Simulation summary

According to r²SCAN with HSE06 band edges, PtGe on Si(110) has an n-type Schottky barrier of 0.719 eV and a p-type Schottky barrier of 0.400 eV. At the HSE06 + SOC level, a GaAs<sub>1−x</sub>Sb<sub>x</sub> (x = 0.9375)/In<sub>x</sub>Al<sub>1−x</sub>As (x = 0.0625) heterostructure, (110) orientation, at the in-plane lattice constant of In<sub>0.49</sub>Ga<sub>0.51</sub>As shows a CBO (In<sub>0.0625</sub>Al<sub>0.9375</sub>As relative to GaAs<sub>0.0625</sub>Sb<sub>0.9375</sub>) of 0.119 eV, a VBO (GaAs<sub>0.0625</sub>Sb<sub>0.9375</sub> relative to In<sub>0.0625</sub>Al<sub>0.9375</sub>As) of 1.33 eV, a calculated band gap E<sub>g</sub> of GaAs<sub>0.0625</sub>Sb<sub>0.9375</sub> of 0.384 eV and a calculated band gap E<sub>g</sub> of In<sub>0.0625</sub>Al<sub>0.9375</sub>As of 1.83 eV. According to HSE06 + SOC, a Zn<sub>x</sub>Cd<sub>1−x</sub>Se (x = 0.375)/Zn<sub>x</sub>Mg<sub>1−x</sub>Se (x = 0.25) heterostructure, (001) orientation, at the in-plane lattice constant of InP has a CBO (Zn<sub>0.25</sub>Mg<sub>0.75</sub>Se relative to Zn<sub>0.375</sub>Cd<sub>0.625</sub>Se) of 0.847 eV, a VBO (Zn<sub>0.375</sub>Cd<sub>0.625</sub>Se relative to Zn<sub>0.25</sub>Mg<sub>0.75</sub>Se) of 0.643 eV, a calculated band gap E<sub>g</sub> of Zn<sub>0.375</sub>Cd<sub>0.625</sub>Se of 1.62 eV and a calculated band gap E<sub>g</sub> of Zn<sub>0.25</sub>Mg<sub>0.75</sub>Se of 3.11 eV. According to r²SCAN+rVV10 with HSE06 band edges, P63/mmc Hf(0001) on Fm-3m Na2O(111) (remark: this method failed a lab check: a barrier's change between two metals on one substrate) has an n-type Schottky barrier of 2.24 eV and a p-type Schottky barrier of 1.36 eV. At the r²SCAN+rVV10 level, cubic ScS (100) grown on trigonal PtSe<sub>2</sub> (0001) shows an interface separation energy of 0.799 J m⁻², a shortest film–substrate distance of 2.66 angstrom and a ΔΦ (ScS relative to PtSe<sub>2</sub>) of -2.10 eV. At the r²SCAN+rVV10 level, a ZrS<sub>2</sub>/PdS<sub>2</sub> heterobilayer shows an E<sub>b</sub> of 14.5 meV/Å², a van der Waals gap of 3.22 angstrom and an interface dipole of 0.128 eV. At the r²SCAN+rVV10 level, hexagonal ScB<sub>2</sub> (11-20) grown on orthorhombic AlGaN<sub>2</sub> (100) [wurtzite (11-20)] shows a shortest film–substrate distance of 1.62 angstrom and an interface dipole of -0.0201 eV. At the DFT (r2SCAN) level, hexagonal KBeAs (P6<sub>3</sub>/mmc, no. 194) shows a density ρ of 3.01 g/cm3, an energy above the lowest-energy combination of other phases of 23 meV atom⁻¹ and a cohesive energy of the solid of 3.04 eV/atom. According to a dielectric-dependent hybrid + SOC, a β-Al<sub>0.5</sub>In<sub>0.25</sub>Ga<sub>1.25</sub>O<sub>3</sub>/β-(Al<sub>x</sub>Ga<sub>1−x</sub>)<sub>2</sub>O<sub>3</sub> (x = 0.75) heterostructure, (001) orientation, at the in-plane lattice constant of β-Al<sub>1.5</sub>In<sub>0.25</sub>Ga<sub>0.25</sub>O<sub>3</sub> (remark: this method failed a lab check: barrier for holes) has a VBO (β-Al<sub>0.5</sub>In<sub>0.25</sub>Ga<sub>1.25</sub>O<sub>3</sub> relative to β-Al<sub>1.5</sub>Ga<sub>0.5</sub>O<sub>3</sub>) of 0.370 eV. According to a dielectric-dependent hybrid + SOC, AgNbO3/NaSbO3 on Ba0.5Sr0.5TiO3(001) (remark: this method failed a lab check: barrier for electrons) has a CBO (NaSbO<sub>3</sub> relative to AgNbO<sub>3</sub>) of -0.716 eV. According to r²SCAN+rVV10 with HSE06 band edges, orthorhombic CaSO<sub>4</sub> (100) on top of orthorhombic Ca<sub>2</sub>GeO<sub>4</sub> (101) has a VBO (CaSO<sub>4</sub> relative to Ca<sub>2</sub>GeO<sub>4</sub>) of -1.24 eV and a CBO (CaSO<sub>4</sub> relative to Ca<sub>2</sub>GeO<sub>4</sub>) of 1.53 eV. According to r²SCAN+rVV10 with HSE06 band edges, cubic LaAlO<sub>3</sub> (110) on top of cubic CsPbF<sub>3</sub> (110) has a VBO (LaAlO<sub>3</sub> relative to CsPbF<sub>3</sub>) of -1.31 eV and a CBO (LaAlO<sub>3</sub> relative to CsPbF<sub>3</sub>) of 0.793 eV. According to a dielectric-dependent hybrid + SOC, a β-(Al<sub>x</sub>Ga<sub>1−x</sub>)<sub>2</sub>O<sub>3</sub> (x = 0.125)/β-AlIn<sub>x</sub>Ga<sub>1−x</sub>O<sub>3</sub> (x = 0.5) heterostructure, (001) orientation, at the in-plane lattice constant of β-AlIn<sub>0.5</sub>Ga<sub>0.5</sub>O<sub>3</sub> has a CBO (β-AlIn<sub>0.5</sub>Ga<sub>0.5</sub>O<sub>3</sub> relative to β-Al<sub>0.25</sub>Ga<sub>1.75</sub>O<sub>3</sub>) of 0.0330 eV, a calculated band gap E<sub>g</sub> of β-Al<sub>0.25</sub>Ga<sub>1.75</sub>O<sub>3</sub> of 5.05 eV and a calculated band gap E<sub>g</sub> of β-AlIn<sub>0.5</sub>Ga<sub>0.5</sub>O<sub>3</sub> of 5.13 eV. At the r²SCAN+rVV10 level, cubic SrF<sub>2</sub> (110) grown on orthorhombic La<sub>2</sub>TiO<sub>5</sub> (100) shows an interface separation energy of 1.26 J m⁻², a shortest film–substrate distance of 2.37 angstrom and an interface dipole of -0.508 eV. According to r²SCAN+rVV10, hexagonal Ru (10-11) grown on tetragonal SrCu<sub>2</sub>O<sub>2</sub> (100) has a shortest film–substrate distance of 2.16 angstrom and an interface dipole of 1.77 eV. According to r²SCAN+rVV10, Pnma MoO3(100) on Pna21 BiInO3(110) has an interface separation energy of 0.296 J m⁻², a shortest film–substrate distance of 2.73 angstrom and an interface dipole of 1.97 eV. At the r²SCAN+rVV10 level, orthorhombic CaSO<sub>4</sub> (010) grown on cubic Lu<sub>2</sub>O<sub>3</sub> (100) shows an interface separation energy of 1.15 J m⁻², a shortest film–substrate distance of 2.18 angstrom and an interface dipole of -0.151 eV. According to r²SCAN+rVV10, Fm-3m LiBr(100) on P-3m1 AgScSe2(10-14), fit 2 has an interface separation energy of 0.472 J m⁻², a shortest film–substrate distance of 2.46 angstrom and an interface dipole of -0.350 eV. According to DFT (r2SCAN), tetragonal YRu<sub>4</sub>Si<sub>2</sub> (P4<sub>2</sub>/mnm, no. 136) has a density ρ of 8.51 g/cm3, an energy above the lowest-energy combination of other phases of 53 meV atom⁻¹, a cohesive energy of the solid of 6.16 eV/atom and a DOS at E<sub>F</sub> of 0.76 per eV per atom. According to r²SCAN+rVV10, I4/mmm In(101) on Pnma TaVO5(100) (remark: this method failed a lab check: work of separation) has an interface separation energy of 0.371 J m⁻². At the DFT (r2SCAN) level, Hf3P (Cmcm) shows a shear modulus of 72 GPa and a tensile modulus of 184 GPa. At the DFT (r2SCAN) level, tetragonal ErTaIr<sub>6</sub>(201) surface (P4/mmm, no. 123) shows a work function of 4.62 eV. At the r²SCAN+rVV10 level, orthorhombic Pd<sub>3</sub>Te<sub>2</sub> (010) grown on tetragonal ZrO<sub>2</sub> (100), lattice match 2 shows a shortest film–substrate distance of 2.34 angstrom and an interface dipole of 0.676 eV. According to r²SCAN+rVV10 with HSE06 band edges, Ir(001) on La-ended La2SiO5(010) (X1 oxyorthosilicate structure) has an n-type Schottky barrier of 3.06 eV.